DFT results

| Compound | Space group | Case | Method | Remark | Electron affinity χ [eV] | experiment |
|---|---|---|---|---|---|---|
| PbSb2Te4 | R-3m | nanosheet, 2-layer-thick film | rev-vdW-DF2 | - | 4.58 | - |
| CuPt-ordered In2PAs | R3m | (11-20) surface, 6.3 Å film | HSE | - | 4.38 | - |
| FeAsS | P21/c | (010) surface, 11.2 Å film | GGA-PBEsol | doubtful | 4.75 | - |
| ZnTe | F-43m | (110) surface, 10.9 Å film | GGA-PBE | - | 3.59 | ZnTe (F-43m): electron affinity 3.5 eV (approximate value) |
| bismoclite (BiOCl) | - | nanosheet, 1-layer | revTPSS | - | 4.65 | - |
| orthorhombic tridymite (SiO2) | C2221 | (110)-oriented surface, slab thickness = 13.2 Å | PBEsol+D3 | - | 4.54 | SiO2 (amorphous): electron affinity 0.9 eV (298 K) |
| TiSiO4 | Cmmm | (100)-oriented surface, slab thickness = 6.3 Å | PBEsol+U | - | 4.26 | - |
| ordered Mg0.5Cd0.5F2 | Cmmm | (100)-oriented surface, slab thickness = 10.4 Å | GGA-PBEsol | - | 4.95 | - |